Relaxed structures from a DFT study of these cases:
- interstitial C in Cu2Al3 (P-3m1)
- interstitial C next to a vacancy of Al in Cu2Al3 (P-3m1)
- C at a vacancy of Cu near Cu on Al's site in Cu2Al3 (P-3m1)
- off-center C on Cu's site in Cu2Al3 (P-3m1)

They can include metastable forms and reference structures, such as a clean host or a free molecule. Learned potentials proposed many of the starting structures, and made any amorphous part.

A periodic cell (Al107CCu72), relaxed in r2SCAN:
180
Lattice="0 0 14.9769 0 14.2101 4.9923 -12.3063 7.105 -4.9923" pbc="T T T"
Al -10.283 5.96 -3.282
Al -10.227 8.284 -1.766
Cu -4.029 2.354 -0.797
Cu -10.25 5.917 -0.817
Cu -6.147 5.903 -0.798
Cu -8.191 9.468 -0.787
Cu -10.244 13.032 -0.777
Al -8.194 7.094 -0.012
Al -4.109 7.116 0.002
Al -10.245 10.662 0.001
Al -6.158 10.659 0.007
Al -8.191 14.217 0.009
Al -10.267 17.76 0.009
Al -2.076 3.595 0.088
Cu -2.085 1.214 0.795
Cu -4.121 4.76 0.809
Cu -10.24 8.282 0.756
Cu -6.155 8.294 0.794
Cu -8.203 11.853 0.804
Cu -10.248 15.387 0.799
Al -6.158 5.927 1.749
Al -8.196 9.48 1.746
Al -8.182 16.571 1.749
Al 0 2.302 1.832
Al -2.061 5.94 1.766
Al -4.107 9.473 1.753
Al -10.258 13.025 1.761
Al -6.148 13.03 1.756
Al -4.104 4.733 3.25
Al -10.24 8.274 3.186
Al -6.149 8.291 3.246
Al -2.053 8.296 3.249
Al -4.108 11.835 3.246
Al -10.25 15.397 3.243
Al -6.099 15.399 3.244
Al -8.221 18.95 3.22
Al 0 4.735 3.259
Al -8.201 11.846 3.251
Cu 0 2.374 4.228
Cu -6.149 5.914 4.195
Cu -2.063 5.927 4.216
Cu -8.204 9.467 4.195
Cu -4.105 9.473 4.201
Cu 0 9.46 4.195
Cu -10.264 13.025 4.21
Cu -6.149 13.031 4.205
Cu -2.062 12.979 4.233
Cu -8.184 16.576 4.195
Al -6.149 3.554 4.999
Al -2.061 3.557 4.994
Al -8.189 7.083 4.963
Al -4.115 7.112 5.001
Al 0 7.104 4.992
Al -10.27 10.648 4.966
Al -6.167 10.654 5.002
Al -2.039 10.655 5.001
Al -8.206 14.205 4.993
Al -4.069 14.203 5.001
Al -6.128 17.745 4.98
Al -10.247 17.766 4.972
Cu -10.211 8.255 5.674
Cu 0 11.889 5.724
Cu -4.104 4.748 5.796
Cu 0 4.738 5.79
Cu -6.182 8.291 5.795
Cu -2.059 8.282 5.791
Cu -8.225 11.833 5.792
Cu -4.113 11.828 5.773
Cu -10.251 15.405 5.789
Cu -6.162 15.374 5.783
Cu -8.186 18.932 5.767
Al -4.11 2.375 6.739
Al 0 2.352 6.709
Al -6.159 5.925 6.748
Al -4.124 9.466 6.741
Al 0 9.49 6.725
Al -6.166 13.009 6.741
Al -2.023 13.065 6.703
Al -8.201 16.573 6.738
Al -4.132 16.575 6.745
Al -10.249 20.116 6.712
Al -2.049 5.92 6.754
Al -8.303 9.446 6.75
Al -10.25 13.043 6.755
Al -4.105 4.741 8.243
Al 0 4.721 8.238
Al -10.409 8.167 8.242
Al -6.208 8.294 8.237
Al -2.057 8.292 8.235
Al -8.224 11.823 8.242
Al -4.085 11.845 8.212
Al 0 11.864 8.186
Al -10.255 15.413 8.239
Al -6.157 15.378 8.232
Al -2.079 15.389 8.219
Al -8.199 18.937 8.221
Cu 0 2.315 9.099
Cu -6.158 5.926 9.198
Cu -2.043 5.92 9.203
Cu -8.277 9.459 9.187
Cu -4.123 9.471 9.187
Cu 0 9.494 9.175
Cu -6.159 13.008 9.186
Cu -2.056 13.022 9.167
Cu -10.246 13.06 9.202
Cu -8.193 16.584 9.19
Cu -4.115 16.573 9.197
Cu -10.247 20.123 9.16
Al -6.14 3.549 9.995
Al -2.036 3.543 9.958
Al -8.237 7.098 9.993
Al -4.1 7.1 9.985
Al 0 7.128 9.989
Al -6.178 10.64 9.972
Al -2.06 10.66 9.964
Al -8.197 14.221 9.987
Al -4.112 14.199 9.973
Al 0 14.204 9.955
Al -10.247 17.767 9.982
Al -10.23 10.7 10.073
Cu 0 11.837 10.746
Cu -2.066 15.387 10.741
Cu -4.082 4.728 10.784
Cu 0 4.797 10.803
Cu -10.221 8.319 10.779
Cu -6.145 8.269 10.775
Cu -2.055 8.3 10.781
Cu -4.12 11.827 10.759
Cu -8.185 11.865 10.794
Cu -10.249 15.404 10.787
Cu -6.151 15.399 10.779
Cu -8.194 18.938 10.776
Al 0 2.472 11.531
Al -4.004 2.341 11.743
Al -6.141 5.904 11.733
Al -2.057 5.938 11.747
Al -8.174 9.47 11.737
Al -4.106 9.468 11.73
Al 0 9.484 11.728
Al -6.148 13.032 11.733
Al -2.057 13.011 11.704
Al -8.199 16.578 11.738
Al -10.246 20.109 11.726
Al -10.246 13.045 11.751
C 0 1.314 13.027
Al -4.082 4.718 13.234
Al -6.149 8.273 13.225
Al -2.051 8.308 13.232
Al -8.203 11.838 13.234
Al -4.107 11.832 13.213
Al 0 11.853 13.207
Al -10.254 15.401 13.234
Al -6.157 15.396 13.23
Al -2.066 15.379 13.171
Al -8.199 18.94 13.23
Al 0 4.784 13.27
Cu -2.06 5.955 14.194
Cu -4.114 9.479 14.182
Cu 0 9.496 14.181
Cu -6.157 13.019 14.18
Cu -2.059 13.018 14.152
Cu -8.201 16.578 14.186
Cu -4.102 16.572 14.18
Cu -10.244 20.084 14.218
Cu 0 2.55 14.491
Al -4.117 14.189 14.947
Al 0 14.187 14.934
Al 0 7.127 14.982
Al -2.059 10.662 14.975
Cu -2.096 15.36 15.659
Cu 0 4.77 15.808
Cu -2.057 8.299 15.779
Cu -4.113 11.833 15.769
Cu 0 11.832 15.761
Cu -6.124 15.396 15.78
Cu -8.194 18.933 15.757
Al 0 9.493 16.735
Al -2.06 13.004 16.718
Al 0 11.881 18.228
Al -1.898 15.272 18.227

A periodic cell (Al107CCu72), relaxed in r2SCAN:
180
Lattice="0 0 14.9769 0 14.2101 4.9923 -12.3063 7.105 -4.9923" pbc="T T T"
Al -10.14 5.896 -3.244
Al -10.338 8.325 -1.853
Cu -10.198 5.896 -0.764
Cu -6.137 5.918 -0.793
Cu -8.242 9.469 -0.807
Cu -10.245 13.054 -0.798
Al -8.19 7.112 -0.006
Al -10.227 10.686 0.024
Al -6.163 10.655 -0.003
Al -8.208 14.224 0.001
Al -10.288 17.806 0.004
Al -2.014 3.517 0.101
Cu -8.208 4.739 0.792
Cu -4.098 4.737 0.79
Cu -10.212 8.296 0.797
Cu -6.132 8.29 0.799
Cu -8.195 11.857 0.796
Cu -10.269 15.419 0.787
Al 0 0.477 1.19
Al -4.09 2.362 1.739
Al -10.245 5.942 1.746
Al -6.146 5.922 1.749
Al -2.043 5.916 1.744
Al -10.261 13.04 1.744
Al -8.186 9.472 1.752
Al -4.094 9.474 1.755
Al -6.152 13.018 1.751
Al -8.205 16.56 1.751
C 0 1.019 3.093
Al -1.968 1.22 3.14
Al -8.202 4.738 3.245
Al -4.092 4.734 3.238
Al 0 4.753 3.195
Al -10.234 8.292 3.24
Al -6.144 8.288 3.247
Al -2.05 8.297 3.238
Al -8.219 11.836 3.242
Al -4.094 11.834 3.246
Al -10.271 15.401 3.238
Al -6.166 15.39 3.243
Al -8.161 18.921 3.248
Cu -4.064 2.364 4.185
Cu -10.253 5.921 4.201
Cu -6.144 5.918 4.2
Cu -2.061 5.949 4.195
Cu -8.199 9.47 4.209
Cu -4.092 9.487 4.208
Cu 0 9.457 4.183
Cu -10.263 13.024 4.197
Cu -6.184 13.003 4.188
Cu -2.017 13.06 4.225
Cu -8.208 16.566 4.2
Cu -4.11 16.573 4.193
Cu 0 2.582 4.304
Al 0 0.07 4.864
Al -4.163 14.164 4.919
Al -6.143 3.55 4.99
Al -2.079 3.581 5.016
Al -8.202 7.098 4.997
Al -4.098 7.119 4.994
Al 0 7.101 4.955
Al -6.165 10.643 5
Al -10.257 10.656 4.997
Al -2.018 10.701 4.997
Al -8.215 14.205 4.994
Al -10.256 17.754 4.992
Al -6.15 17.756 4.998
Cu -2.221 15.353 5.626
Cu 0 4.74 5.775
Cu -4.111 4.752 5.788
Cu -10.251 8.287 5.769
Cu -6.154 8.275 5.788
Cu -2.038 8.314 5.779
Cu -8.212 11.84 5.791
Cu -4.137 11.805 5.783
Cu 0 12.051 5.78
Cu -10.259 15.392 5.788
Cu -6.168 15.39 5.792
Al 0 2.323 6.749
Al -6.154 5.913 6.743
Al -2.045 5.935 6.736
Al -8.205 9.463 6.747
Al -4.101 9.455 6.743
Al 0 9.548 6.722
Al -10.269 13.02 6.75
Al -6.17 13.023 6.743
Al -2.167 13.001 6.74
Al -8.204 16.576 6.745
Al -4.088 4.731 8.235
Al 0 4.72 8.231
Al -10.284 8.297 8.213
Al -6.14 8.285 8.236
Al -2.036 8.296 8.231
Al -8.227 11.827 8.242
Al -4.145 11.815 8.24
Al 0 11.862 8.206
Al -10.251 15.39 8.236
Al -6.129 15.39 8.236
Cu 0 2.363 9.195
Cu -6.123 5.898 9.181
Cu -2.043 5.918 9.189
Cu -10.289 5.955 9.218
Cu -8.196 9.468 9.185
Cu -4.098 9.461 9.193
Cu 0 9.483 9.176
Cu -10.263 13.01 9.193
Cu -6.169 13.024 9.192
Cu -2.109 13.001 9.22
Cu -8.191 16.577 9.193
Al -8.143 7.059 9.911
Al 0 0 9.971
Al -2.049 3.551 9.989
Al -4.091 7.1 9.986
Al 0 7.104 9.983
Al -2.05 10.649 9.984
Al -6.157 10.651 9.991
Al -8.217 14.207 9.988
Al -4.116 14.217 9.979
Al -10.251 17.767 9.98
Al -10.292 10.622 10.086
Cu -10.085 8.247 10.618
Cu 0 11.889 10.723
Cu -4.094 4.735 10.783
Cu 0 4.725 10.794
Cu -6.138 8.285 10.784
Cu -2.048 8.287 10.78
Cu -8.208 11.842 10.775
Cu -4.098 11.844 10.777
Cu -10.259 15.404 10.782
Cu -6.174 15.395 10.784
Cu -2.094 15.401 10.782
Cu -8.204 18.942 10.785
Al -6.136 5.918 11.735
Al -2.037 5.915 11.742
Al -8.216 9.467 11.723
Al -4.102 9.471 11.737
Al 0 9.486 11.718
Al -10.263 13.021 11.729
Al -6.161 13.027 11.734
Al -2.061 13.047 11.73
Al -8.212 16.579 11.739
Al -4.12 16.577 11.737
Al 0 2.349 11.769
Al -10.267 20.134 11.752
Al -2.022 1.192 13.205
Al -4.079 4.722 13.235
Al -6.178 8.285 13.228
Al -2.055 8.285 13.228
Al -8.214 11.839 13.223
Al -4.104 11.843 13.229
Al 0 11.865 13.197
Al -10.256 15.402 13.222
Al -6.163 15.393 13.231
Al -2.072 15.397 13.225
Al -8.212 18.939 13.231
Al 0 4.674 13.254
Cu -2.044 5.905 14.186
Cu -4.115 9.472 14.185
Cu 0 9.496 14.163
Cu -6.163 13.023 14.185
Cu -2.053 13.026 14.186
Cu -8.214 16.592 14.193
Cu -4.108 16.575 14.193
Cu 0 2.29 14.322
Al 0 7.128 14.95
Al -4.089 7.102 14.98
Al -2.055 10.662 14.973
Al -4.104 14.203 14.982
Al -6.141 17.748 14.985
Cu 0 4.787 15.725
Cu -2.048 8.299 15.774
Cu -4.102 11.837 15.777
Cu 0 11.841 15.756
Cu -6.153 15.381 15.773
Cu -2.055 15.392 15.754
Cu -8.169 18.91 15.768
Al 0 9.49 16.722
Al -2.039 13.029 16.744
Al -4.101 16.568 16.732
Al 0 11.858 18.237

A periodic cell (Al107CCu72), relaxed in r2SCAN:
180
Lattice="0 0 14.9769 0 14.2101 4.9923 -12.3063 7.105 -4.9923" pbc="T T T"
Al -10.267 5.935 -3.245
Cu -12.044 9.553 -3.204
Al -10.33 8.319 -1.788
Cu -4.125 2.445 -0.847
Cu -10.277 5.938 -0.797
Cu -6.199 5.94 -0.818
Cu -8.215 9.468 -0.808
Cu -10.275 13.002 -0.821
Cu -12.29 9.481 -0.71
Al -0.101 0.145 0.038
Al -6.139 3.564 -0.02
Al -4.086 7.008 0.008
Al -8.22 7.108 -0.021
Al -6.147 10.636 -0.002
Al -10.236 10.664 0.002
Al -8.224 14.213 -0.004
Al -10.31 17.8 0.001
Al -1.976 2.738 0.516
Cu -3.917 4.529 0.773
Cu -8.195 4.738 0.788
Cu -6.125 8.242 0.777
Cu -10.253 8.296 0.781
Cu -12.3 11.837 0.766
Cu -8.176 11.851 0.807
Cu -10.278 15.431 0.781
Al -6.086 5.845 1.721
Al -10.249 5.923 1.749
Al -2.043 5.891 1.741
Al -8.182 9.466 1.742
Al -4.101 9.465 1.745
Al -10.252 13.04 1.735
Al -6.124 13.044 1.788
Al -8.21 16.575 1.753
Al -0.026 4.614 3.181
Al -8.196 4.744 3.235
Al -4.063 4.683 3.245
Al -10.239 8.295 3.235
Al -6.143 8.255 3.223
Al -2.054 8.255 3.228
Al -12.298 11.849 3.225
Al -4.08 11.816 3.244
Al -10.275 15.415 3.229
Al -6.147 15.43 3.242
Al -8.233 18.953 3.237
Al -8.175 11.858 3.251
Al -1.992 1.293 3.401
Cu -10.248 5.927 4.205
Cu -6.131 5.902 4.171
Cu -2.038 5.893 4.192
Cu -4.1 9.439 4.187
Cu -0.001 9.426 4.175
Cu -12.293 9.48 4.209
Cu -8.173 9.482 4.194
Cu -10.246 13.038 4.186
Cu -2.03 12.977 4.188
Cu -6.066 13.081 4.248
Cu -8.214 16.587 4.201
Al -0.01 0.005 5.019
Al -2.067 3.546 5.05
Al -8.183 7.108 4.975
Al -4.094 7.089 4.986
Al -0.002 7.087 4.965
Al -10.238 10.663 4.985
Al -6.113 10.694 4.988
Al -2.046 10.653 4.976
Al -12.301 14.221 4.978
Al -8.184 14.211 4.984
Al -10.263 17.774 4.984
Al -3.832 14.425 5.145
Cu -4.123 4.733 5.799
Cu -10.244 8.289 5.765
Cu -6.135 8.318 5.769
Cu -2.048 8.292 5.775
Cu -12.296 11.85 5.754
Cu -8.19 11.841 5.785
Cu -4.053 11.96 5.767
Cu -0.07 11.993 5.796
Cu -10.25 15.395 5.774
Cu -6.134 15.382 5.769
C -2.596 15.283 6.578
Al -6.166 5.938 6.733
Al -2.051 5.925 6.737
Al -12.3 9.482 6.74
Al -8.196 9.475 6.736
Al -4.082 9.527 6.725
Al -0.032 9.552 6.722
Al -10.252 13.023 6.733
Al -8.205 16.584 6.734
Al -0.002 2.365 6.77
Al -6.147 13.027 6.754
Al -2.08 13.289 6.783
Al -4.206 16.488 6.888
Al -4.11 4.753 8.236
Al -10.245 8.308 8.216
Al -6.134 8.305 8.22
Al -2.045 8.293 8.224
Al -12.287 11.841 8.213
Al -8.2 11.838 8.233
Al -4.06 11.883 8.233
Al -0.047 11.901 8.236
Al -10.257 15.39 8.222
Al -12.3 18.935 8.241
Al -6.203 15.376 8.276
Cu -4.121 2.378 9.224
Cu -10.297 5.948 9.202
Cu -6.155 5.933 9.182
Cu -2.043 5.921 9.192
Cu -12.269 9.509 9.175
Cu -8.194 9.478 9.184
Cu -4.089 9.487 9.175
Cu -0.006 9.495 9.174
Cu -10.228 13.031 9.175
Cu -6.154 13.016 9.203
Cu -8.223 16.586 9.185
Cu -2.055 13.033 9.264
Cu -4.169 16.6 9.338
Al -0.001 0.001 9.999
Al -2.051 3.551 9.988
Al -8.205 7.096 9.962
Al -4.1 7.111 9.973
Al -10.276 10.654 10.032
Al -6.148 10.654 9.984
Al -2.052 10.654 10.001
Al -8.208 14.212 10.004
Al -4.116 14.212 10.02
Al -10.271 17.756 9.976
Al -6.197 17.776 10.028
Cu -10.228 8.247 10.721
Cu -2.05 1.183 10.81
Cu -4.116 4.747 10.755
Cu -6.156 8.28 10.765
Cu -2.051 8.277 10.777
Cu -8.206 11.841 10.775
Cu -4.107 11.835 10.797
Cu -0.005 11.843 10.787
Cu -10.286 15.371 10.762
Cu -6.17 15.402 10.822
Cu -8.236 18.957 10.784
Cu -2.076 15.38 10.863
Al -4.106 2.389 11.729
Al -6.167 5.912 11.725
Al -2.051 5.892 11.745
Al -8.218 9.464 11.723
Al -4.105 9.459 11.734
Al -0.003 9.466 11.729
Al -10.316 12.978 11.709
Al -8.239 16.577 11.743
Al -10.28 20.141 11.744
Al -6.158 13.025 11.752
Al -2.058 13.013 11.779
Al -4.118 16.578 11.804
Al -4.126 4.759 13.22
Al -6.167 8.288 13.212
Al -2.055 8.255 13.23
Al -8.212 11.839 13.225
Al -4.114 11.819 13.244
Al -10.266 15.36 13.21
Al -8.228 18.958 13.233
Al -2.043 1.182 13.269
Al -6.185 15.394 13.252
Al -2.055 15.386 13.278
Cu -2.05 5.857 14.198
Cu -4.108 9.425 14.187
Cu -0.004 9.446 14.18
Cu -6.158 13.02 14.212
Cu -2.052 13.003 14.214
Cu -8.247 16.588 14.194
Al -0.019 7.049 14.963
Al -2.059 10.634 14.98
Al -4.101 14.211 14.999
Al -6.177 17.768 14.98
Cu -0.142 4.648 15.686
Cu -2.063 8.27 15.758
Cu -4.105 11.835 15.774
Cu -0.008 11.832 15.764
Cu -6.165 15.394 15.77
Cu -8.228 18.937 15.77
Al -0.016 9.459 16.717
Al -2.046 13.013 16.737
Al 0 11.81 18.221

A periodic cell (Al107CCu72), relaxed in r2SCAN:
180
Lattice="0 0 14.9769 0 14.2101 4.9923 -12.3063 7.105 -4.9923" pbc="T T T"
Al -10.204 5.923 -3.241
Al -10.352 8.353 -1.823
Al -8.188 4.738 -1.739
Cu -3.966 2.387 -0.787
Cu -10.244 5.936 -0.797
Cu -6.116 5.905 -0.787
Cu -8.206 9.459 -0.792
Cu -10.274 13.033 -0.794
Al -6.101 3.528 0.004
Al -8.173 7.088 -0.029
Al -6.144 10.646 0.008
Al -10.247 10.666 -0.017
Al -8.218 14.229 0.006
Al -1.896 3.447 0.298
Cu -10.225 8.275 0.715
Cu -4.049 4.708 0.79
Cu -6.114 8.274 0.798
Cu -8.201 11.85 0.784
Cu -10.254 15.444 0.804
Cu 0 2.399 1.745
Al -6.122 5.901 1.749
Al -8.177 9.468 1.728
Al -10.253 13.05 1.737
Al -2.037 5.995 1.758
Al -4.101 9.516 1.776
Al -6.158 13.026 1.759
Al -8.179 16.571 1.773
Al -1.954 1.248 3.169
Al 0 4.635 3.172
Al -4.062 4.718 3.233
Al -10.238 8.28 3.153
Al -6.124 8.287 3.247
Al -8.208 11.839 3.233
Al -2.044 8.323 3.261
Al -4.052 11.905 3.27
Al -10.251 15.409 3.253
Al -6.097 15.4 3.266
Cu 0 2.374 4.237
Cu -10.235 5.923 4.173
Cu -6.121 5.904 4.198
Cu -2.032 5.928 4.198
Cu -8.202 9.457 4.173
Cu -4.078 9.516 4.223
Cu 0 9.521 4.213
Cu -10.263 13.026 4.193
Cu -6.171 13.019 4.205
Cu -1.923 13.204 4.222
Cu -8.172 16.58 4.219
Al -10.261 10.644 4.921
Al -2.059 3.561 4.976
Al -8.168 7.087 4.955
Al -4.088 7.124 4.999
Al 0 7.143 4.97
Al -6.174 10.648 4.995
Al -2.037 10.75 5
Al -8.23 14.199 5.009
Al -4.143 14.187 4.996
Al -10.244 17.762 4.99
Cu 0 4.773 5.724
Cu -10.2 8.259 5.66
Cu 0 11.957 5.749
Cu -4.106 4.745 5.776
Cu -8.206 4.759 5.812
Cu -6.161 8.286 5.806
Cu -2.052 8.339 5.796
Cu -8.232 11.833 5.781
Cu -4.155 11.812 5.81
Cu -2.188 15.326 5.779
Cu -10.277 15.375 5.808
Cu -6.211 15.373 5.809
Cu -8.175 18.919 5.791
Al 0 2.374 6.658
Al -2.053 5.945 6.729
Al -10.27 5.993 6.746
Al -8.24 9.465 6.732
Al 0 9.524 6.74
Al -2.102 13.028 6.743
Al -10.236 20.111 6.718
Al -6.148 5.921 6.751
Al -4.127 9.466 6.765
Al -10.33 12.954 6.763
Al -6.193 13.007 6.754
Al -4.164 16.537 6.755
Al -8.244 16.553 6.765
Al -4.098 4.734 8.225
Al 0 4.753 8.184
Al -2.055 8.304 8.245
Al -10.403 8.462 8.16
Al -8.249 11.823 8.238
Al -4.119 11.843 8.245
Al 0 11.896 8.205
Al -6.177 15.377 8.25
Al -8.189 18.922 8.24
Al -8.254 4.799 8.263
Al -6.209 8.295 8.258
Al -10.29 15.31 8.262
Cu 0 2.364 9.004
Cu -6.136 5.914 9.197
Cu -2.043 5.921 9.185
Cu -10.384 6.099 9.214
Cu -8.34 9.492 9.198
Cu -4.134 9.475 9.211
Cu 0 9.494 9.193
Cu -10.338 12.853 9.201
Cu -6.19 13.01 9.198
Cu -2.062 13.041 9.187
Cu -8.228 16.539 9.214
Cu -4.1 16.564 9.193
Al -2.045 3.539 9.914
Al -6.132 3.543 9.987
Al -8.163 7.082 9.988
Al -4.076 7.094 10.001
Al 0 7.095 9.991
Al -6.206 10.633 9.989
Al -2.062 10.657 9.983
Al -8.266 14.171 9.995
Al -4.133 14.193 9.955
Al 0 14.205 9.968
Al -10.253 17.792 9.996
Al -6.162 17.751 9.993
Al -10.41 10.552 10.282
Cu -2.081 15.38 10.7
Cu -8.151 4.707 10.802
Cu -4.075 4.728 10.773
Cu 0 4.703 10.756
Cu -10.118 8.221 10.772
Cu -6.095 8.268 10.802
Cu -2.029 8.27 10.8
Cu -8.257 11.813 10.775
Cu -4.131 11.814 10.783
Cu 0 11.839 10.76
Cu -6.192 15.379 10.783
Cu -10.249 15.466 10.808
Al 0 2.274 11.392
Al -4.066 2.36 11.725
Al -6.114 5.902 11.746
Al -8.143 9.432 11.748
Al 0 9.48 11.743
Al -6.184 13.006 11.733
Al -2.071 13.006 11.71
Al -10.269 13.1 11.743
Al -4.129 16.573 11.713
Al -1.977 5.849 11.756
Al -4.062 9.448 11.757
Al -8.205 16.621 11.76
Al -2.068 15.385 13.138
Al -1.903 1.357 13.153
Al -4.057 4.718 13.23
Al -6.129 8.272 13.242
Al -8.244 11.823 13.217
Al -4.118 11.817 13.232
Al 0 11.842 13.212
Al -10.263 15.428 13.246
Al -6.182 15.392 13.232
C 0 2.145 13.304
Al 0 4.235 13.29
Al -2.016 8.205 13.255
Cu -1.969 5.748 14.194
Cu -4.078 9.434 14.206
Cu 0 9.492 14.194
Cu -6.185 13.009 14.183
Cu -2.071 13.028 14.157
Cu -8.229 16.621 14.207
Cu -4.104 16.562 14.158
Al 0 0.694 14.859
Al -4.138 14.192 14.939
Al 0 14.204 14.854
Al -4.04 7.066 14.987
Al 0 7.149 14.983
Al -2.053 10.687 14.988
Al -10.269 17.855 14.985
Cu -2.107 15.364 15.644
Cu 0 4.869 15.747
Cu -2.057 8.361 15.8
Cu -4.1 11.864 15.797
Cu 0 11.87 15.764
Cu -6.145 15.391 15.791
Al 0 9.521 16.744
Al -2.036 13.098 16.731
Al 0 11.902 18.218

A periodic cell (Al108CCu71), relaxed in r2SCAN:
180
Lattice="0 0 14.9769 0 14.2101 4.9923 -12.3063 7.105 -4.9923" pbc="T T T"
Al -10.265 5.984 -3.249
Al -10.387 8.455 -1.829
Al -8.246 4.792 -1.731
Cu -6.143 5.915 -0.792
Cu -10.34 6.067 -0.786
Cu -8.304 9.469 -0.807
Cu -10.34 12.896 -0.8
Al -6.138 3.547 -0.001
Al -8.182 7.094 0.011
Al -4.084 7.093 0.013
Al -6.191 10.635 -0.005
Al -8.255 14.182 0.002
Al -10.255 17.783 0.008
Al -10.299 10.612 0.158
Cu -8.165 4.72 0.811
Cu -4.076 4.726 0.788
Cu -10.187 8.261 0.81
Cu -6.114 8.271 0.811
Cu -8.218 11.836 0.799
Cu -10.254 15.445 0.817
Al 0 2.256 1.404
Al -4.076 2.357 1.728
Al -10.219 5.921 1.749
Al -6.168 13.015 1.748
Al -6.12 5.905 1.755
Al -1.978 5.853 1.762
Al -4.069 9.446 1.764
Al -8.151 9.455 1.758
Al -10.254 13.078 1.752
Al -8.209 16.612 1.767
Al -1.919 1.35 3.163
Al -8.186 4.735 3.248
Al -4.057 4.717 3.244
Al -10.233 8.283 3.229
Al -8.224 11.834 3.237
Al -4.112 11.814 3.243
Al -6.18 15.395 3.243
C 0 2.09 3.319
Al 0 4.2 3.305
Al -2.014 8.212 3.26
Al -6.131 8.271 3.251
Al -10.263 15.423 3.255
Cu -4.002 2.364 4.185
Cu -1.966 5.791 4.192
Cu -10.24 5.912 4.202
Cu -6.116 5.904 4.199
Cu -4.079 9.437 4.212
Cu -8.186 9.467 4.205
Cu 0 9.486 4.204
Cu -10.258 13.043 4.201
Cu -6.177 13.013 4.196
Cu -2.07 13.023 4.17
Cu -8.225 16.616 4.214
Cu -4.104 16.564 4.17
Al 0 0.462 4.742
Al -6.115 3.53 4.987
Al -8.173 7.087 4.979
Al -4.051 7.077 4.994
Al 0 7.128 5.004
Al -10.258 10.658 4.956
Al -6.139 10.652 5.002
Al -2.051 10.678 5
Al -8.211 14.229 5
Al -4.137 14.191 4.95
Al -10.268 17.839 4.993
Al -2.008 3.507 5.151
Cu -10.228 8.274 5.733
Cu -2.111 15.359 5.66
Cu -4.088 4.731 5.791
Cu 0 4.788 5.784
Cu -6.121 8.281 5.785
Cu -2.052 8.34 5.809
Cu -8.206 11.847 5.774
Cu -4.099 11.858 5.806
Cu 0 11.865 5.778
Cu -10.254 15.435 5.792
Cu -6.149 15.393 5.799
Al 0 2.366 6.663
Al -6.139 5.91 6.741
Al -2.053 5.973 6.744
Al -8.181 9.471 6.724
Al -10.252 13.043 6.733
Al -6.155 13.026 6.747
Al -2.042 13.089 6.735
Al -4.098 9.507 6.76
Al 0 9.508 6.751
Al -8.184 16.576 6.757
Al -4.082 4.729 8.229
Al 0 4.755 8.218
Al -10.241 8.28 8.152
Al -6.126 8.29 8.235
Al -2.044 8.318 8.248
Al -8.204 11.84 8.224
Al 0 11.897 8.227
Al -10.25 15.402 8.241
Al -6.106 15.393 8.249
Al -4.061 11.897 8.253
Cu 0 2.367 9.114
Cu -10.237 5.918 9.162
Cu -6.129 5.908 9.188
Cu -2.048 5.937 9.193
Cu -8.202 9.459 9.163
Cu -4.081 9.511 9.207
Cu 0 9.516 9.197
Cu -10.26 13.022 9.184
Cu -6.164 13.02 9.193
Cu -1.966 13.172 9.199
Cu -8.176 16.576 9.202
Al -2.048 3.553 9.949
Al -8.169 7.086 9.942
Al -10.263 10.64 9.92
Al 0 0.003 9.952
Al -4.095 7.124 9.993
Al 0 7.14 9.978
Al -6.169 10.652 9.983
Al -2.039 10.734 9.985
Al -8.222 14.198 9.998
Al -4.125 14.199 9.996
Al -10.247 17.751 9.983
Cu 0 4.768 10.742
Cu -10.196 8.254 10.652
Cu 0 11.952 10.738
Cu -4.101 4.742 10.766
Cu -8.208 4.753 10.798
Cu -6.157 8.288 10.791
Cu -2.052 8.33 10.784
Cu -8.23 11.831 10.773
Cu -4.141 11.825 10.795
Cu -10.273 15.372 10.793
Cu -6.192 15.376 10.796
Cu -2.12 15.366 10.795
Cu -8.186 18.919 10.777
Al 0 2.372 11.622
Al -6.151 5.921 11.739
Al -2.054 5.938 11.725
Al -8.23 9.462 11.713
Al -4.122 9.471 11.749
Al 0 9.519 11.728
Al -10.328 12.958 11.746
Al -6.186 13.01 11.739
Al -2.087 13.026 11.734
Al -8.238 16.551 11.749
Al -4.155 16.56 11.743
Al -10.241 20.11 11.714
Al -4.102 4.735 13.217
Al 0 4.747 13.187
Al -6.2 8.288 13.241
Al -2.056 8.297 13.233
Al -8.249 11.822 13.228
Al -4.12 11.841 13.232
Al 0 11.88 13.196
Al -10.292 15.317 13.245
Al -6.175 15.376 13.236
Al -2.073 15.388 13.214
Al -8.194 18.919 13.228
Cu 0 2.362 13.988
Cu -2.047 5.917 14.176
Cu -4.13 9.471 14.194
Cu 0 9.485 14.178
Cu -6.19 13.009 14.184
Cu -2.066 13.017 14.187
Cu -8.227 16.542 14.197
Cu -4.12 16.572 14.19
Al -2.044 3.535 14.912
Al 0 7.086 14.984
Al -2.059 10.646 14.976
Al -4.133 14.192 14.964
Al -6.168 17.757 14.987
Cu 0 11.841 15.746
Cu -2.078 15.379 15.718
Cu 0 4.692 15.765
Cu -2.033 8.267 15.786
Cu -4.12 11.814 15.77
Cu -6.185 15.386 15.77
Al 0 9.475 16.729
Al -2.065 13.005 16.707
Al -4.126 16.576 16.708
Al -2.065 15.385 18.136
Al 0 11.836 18.202
Al 0 14.2 19.843
